Formula, Symmetry, Case, Functional, Remark, Result
HZO, No. 2, "Na substitutional on Zr, an ordered alloy, in the growth that favours it most, with chemical potentials relative to the elements of -2.29 eV for Na and -9.04 eV for Zr", r2SCAN with HSE06 band edges, not checked against measurements, defect formation energy at the valence band maximum (q = -1) 6.02 eV
sphalerite zinc(II) selenide, -, "Ti interstitial defect, in the growth that favours it most, with chemical potentials relative to the elements of -0.95 eV for Ti", r2SCAN with HSE06 band edges, a lower state may be missing; an unsure finite-size correction; not checked against measurements, defect formation energy at the valence band maximum (q = +4) -0.81 eV; defect formation energy at the valence band maximum (q = +3) -0.64 eV
wurtzite gallium(III) nitride, -, "Hf substitutional on Ga, in the growth that favours it most, with chemical potentials relative to the elements of -2.63 eV for Hf and 0 eV for Ga", r2SCAN with HSE06 band edges + a hydrogenic model with r2SCAN's band mass, not checked against measurements, defect formation energy at the valence band maximum (q = 0) 2.05 eV
α-Al2O3, R-3c, "interstitial Mo, with the pure elements as reservoirs", HSE06, a lower state may be missing; an unsure finite-size correction; a hybrid suits this metal reservoir poorly; not checked against measurements, defect formation energy at the valence band maximum (q = +6) -7.81 eV
α-germanium, -, "Cr interstitial defect, in the growth that favours it most, with chemical potentials relative to the elements of -0.02 eV for Cr", r2SCAN with HSE06 band edges, an unsure finite-size correction; a lower state may be missing; the defect may not keep this charge in a larger cell; not checked against measurements, defect formation energy at the valence band maximum (q = +2) 2.02 eV
magnesia, No. 225, "Zn substitutional on Mg, in the growth that favours it most, with chemical potentials relative to the elements of 0 eV for Zn and -2.66 eV for Mg", r2SCAN with HSE06 band edges, not checked against measurements, defect formation energy at the valence band maximum (q = 0) 0.18 eV; formation energy for EF in the middle of the band gap 0.18 eV
InAl7N8, Cm, "Si on In's site, an ordered alloy, with chemical potentials relative to the elements of -2.71 eV for Si and 0 eV for In", r2SCAN with HSE06 band edges, not checked against measurements, defect formation energy at the valence band maximum (q = +1) -3.18 eV; formation energy for EF in the middle of the band gap -0.92 eV
zinc blende gallium(III) arsenide, No. 216, "Co interstitial defect, in the growth that favours it most, with chemical potentials relative to the elements of 0 eV for Co", r2SCAN with HSE06 band edges, a lower state may be missing; the defect may not keep this charge in a larger cell; not checked against measurements, defect formation energy at the valence band maximum (q = +2) 1.76 eV
A-lanthana, -, "F substitutional on O, on the 1a site with 6 La + 6 O neighbours at a mean 2.94 Å, with the pure elements as reservoirs", HSE06, not checked against measurements, defect formation energy at the valence band maximum (q = 0) 0.60 eV
baddeleyite-type hafnia, -, "Mo interstitial defect, in the growth that favours it most, with chemical potentials relative to the elements of 0 eV for Mo", r2SCAN with HSE06 band edges, a lower state may be missing; an unsure finite-size correction; not checked against measurements, defect formation energy at the valence band maximum (q = +6) -7.93 eV; defect formation energy at the valence band maximum (q = +5) -7.50 eV; defect formation energy at the valence band maximum (q = +4) -6.13 eV; defect formation energy at the valence band maximum (q = +3) -4.18 eV
β-gallium(III) oxide, -, "Zn interstitial defect, in the growth that favours it most, with chemical potentials relative to the elements of -0.3 eV for Zn", r2SCAN with HSE06 band edges, a lower state may be missing; not checked against measurements, defect formation energy at the valence band maximum (q = +2) -3.52 eV; formation energy for EF in the middle of the band gap 0.68 eV
wurtzite aluminum nitride, No. 186, "Si substitutional on N, in the growth that favours it most, with chemical potentials relative to the elements of 0 eV for Si and -3.26 eV for N", r2SCAN with HSE06 band edges, an unsure finite-size correction; not checked against measurements, defect formation energy at the valence band maximum (q = +5) -2.47 eV; defect formation energy at the valence band maximum (q = +4) -0.30 eV; defect formation energy at the valence band maximum (q = +3) 0.40 eV
h-boron nitride, No. 194, "Ta substitutional on B, in the growth that favours it most, with chemical potentials relative to the elements of -0.92 eV for Ta and -0.88 eV for B", r2SCAN+rVV10 with HSE06 band edges, not converged with the cell's size; not checked against measurements, defect formation energy at the valence band maximum (q = +1) 3.12 eV; defect formation energy at the valence band maximum (q = 0) 6.20 eV; defect formation energy at the valence band maximum (q = -1) 10.64 eV; defect formation energy at the valence band maximum (q = -2) 15.87 eV; formation energy for EF in the middle of the band gap 5.88 eV
ferroelectric LN, -, "Al interstitial defect, in the growth that favours it most, with chemical potentials relative to the elements of -2.98 eV for Al", r2SCAN with HSE06 band edges, a lower state may be missing; the guest may have taken a host atom's site; not checked against measurements, defect formation energy at the valence band maximum (q = +3) -10.31 eV; formation energy for EF in the middle of the band gap -2.76 eV
rutile (titania), -, "Mg interstitial defect, in the growth that favours it most, with chemical potentials relative to the elements of -2.63 eV for Mg", r2SCAN with HSE06 band edges + a polaron self-interaction correction, a lower state may be missing; not checked against measurements, defect formation energy at the valence band maximum (q = +1) -1.16 eV
4H-silicon carbide, -, "Co substitutional on Si, on the 2b site with 4 C neighbours at a mean 1.89 Å, in the growth that favours it most, with chemical potentials relative to the elements of -0.4 eV for Co and -0.59 eV for Si", r2SCAN with HSE06 band edges, not checked against measurements, defect formation energy at the valence band maximum (q = +1) 2.57 eV; defect formation energy at the valence band maximum (q = 0) 3.88 eV; defect formation energy at the valence band maximum (q = -1) 5.60 eV; defect formation energy at the valence band maximum (q = -2) 7.81 eV; formation energy for EF in the middle of the band gap 3.88 eV
ferroelectric orthorhombic zirconium dioxide, -, "Sr substitutional on Zr, in the growth that favours it most, with chemical potentials relative to the elements of -5.67 eV for Sr and -8.99 eV for Zr", r2SCAN with HSE06 band edges + a polaron self-interaction correction, not checked against measurements, defect formation energy at the valence band maximum (q = -1) 5.14 eV
sinoite (disilicon dinitride oxide), -, "Pd substitutional on Si, in the growth that favours it most, with chemical potentials relative to the elements of -0.25 eV for Pd and -1.69 eV for Si", r2SCAN with HSE06 band edges, not converged with the cell's size; an unsure finite-size correction; not checked against measurements, defect formation energy at the valence band maximum (q = -3) 19.02 eV; defect formation energy at the valence band maximum (q = -4) 24.63 eV
α-silicon nitride, -, "Sn substitutional on Si, on the 6c site with 4 N neighbours at a mean 1.74 Å, in the growth that favours it most, with chemical potentials relative to the elements of 0 eV for Sn and -1.6 eV for Si", r2SCAN with HSE06 band edges, not converged with the cell's size; not checked against measurements, defect formation energy at the valence band maximum (q = 0) 2.76 eV; defect formation energy at the valence band maximum (q = -1) 7.94 eV; defect formation energy at the valence band maximum (q = -2) 11.75 eV; formation energy for EF in the middle of the band gap 2.76 eV
zinc-blende AlP, F-43m, "interstitial Co, in the growth that favours it most, with chemical potentials relative to the elements of -0.33 eV for Co", r2SCAN with HSE06 band edges, a lower state may be missing; not checked against measurements, defect formation energy at the valence band maximum (q = +2) 0.39 eV; defect formation energy at the valence band maximum (q = +1) 0.48 eV; defect formation energy at the valence band maximum (q = 0) 2.22 eV; defect formation energy at the valence band maximum (q = -1) 4.26 eV; formation energy for EF in the middle of the band gap 1.62 eV
zinc-blende InP, F-43m, "Zn on In's site, in the growth that favours it most, with chemical potentials relative to the elements of -0.17 eV for Zn and -0.33 eV for In", r2SCAN+rVV10 with HSE06 band edges + a hydrogenic model with r2SCAN's band mass, not checked against measurements, defect formation energy at the valence band maximum (q = 0) 0.96 eV
YAl3N4, No. 8, "In substitutional on Y, an ordered alloy, in the growth that favours it most, with chemical potentials relative to the elements of 0 eV for In and -2.89 eV for Y", r2SCAN with HSE06 band edges, the host itself is unstable; the chemical potentials are unsure; not checked against measurements, defect formation energy at the valence band maximum (q = 0) -0.73 eV; formation energy for EF in the middle of the band gap -0.73 eV
3R-molybdenum disulphide, -, "W substitutional on Mo, in the growth that favours it most, with chemical potentials relative to the elements of 0 eV for W and -0.23 eV for Mo", r2SCAN+rVV10 with HSE06 band edges, not checked against measurements, defect formation energy at the valence band maximum (q = 0) -0.02 eV; formation energy for EF in the middle of the band gap -0.02 eV
carbon, No. 227, "Cl substitutional, in the growth that favours it most, with chemical potentials relative to the elements of -1.2 eV for Cl and 0.12 eV for C", r2SCAN with HSE06 band edges, an unsure finite-size correction; not checked against measurements, defect formation energy at the valence band maximum (q = +3) 12.33 eV; defect formation energy at the valence band maximum (q = +2) 12.25 eV